Simulation summary

We ran optB86b-vdW on W_Li in layered lithium niobite (1 in 8) and found that its net spin magnetization integrated over the cell is 0.999 Bohr magnetons and its max. atomic spin moment ms is 0.793 Bohr magnetons.
When a (100) slab of intermetallic YAu (about 11 Å thick, with Co for the outermost Au) is calculated with DFT (PBEsol), the E_vac − EF is 3.15 eV.
When Sc substituting for Zr in CaY2ZrP4 (P2/m) (1 in 4) is calculated with r2SCAN meta-GGA, the substitution energy E_sub is 0.24 eV.
When neutral Mg_Pd (5-fold site) in Sr2MgPd3Ge4 (strontium magnesium palladium germanide) (P-4m2) (30-atom cell, from the pure elements) is calculated with DFT (PBEsol), the defect formation energy is 1.22 eV.
When Pb_Sr in Ba2SrB2O6 (R-3m) (1 in 4) is calculated with HSE06 hybrid DFT, the calculated max. energy gap near EF is 4.795 eV and the calculated energy gap between occupied and unoccupied states is 4.795 eV.
When neutral v_O (site 6 of 7) in K2Cu3Ge5O14 (P-1) (48-atom cell) is calculated with r2SCAN+D3(BJ), the net spin magnetization integrated over the cell is 6 Bohr magnetons and the max. atomic spin moment ms is 0.692 Bohr magnetons.
We ran HSE12s on the (100) surface of Co3PtPd2 (C2/m) (10.9 Å film) and found that its D(E) averaged from about 0.2 eV below to about 0.2 eV above EF is 0.337 states/eV per atom, its spin polarization near EF is -23.14 % and its max. atomic spin moment ms is 2.593 Bohr magnetons.
When Hf_Zr in intermetallic Sc2ZrAl6 (P6/mmm) (1 in 6) is calculated with DFT-LDA, the D(E) averaged from about 0.4 eV below to about 0.4 eV above EF is 0.384 states/eV per atom.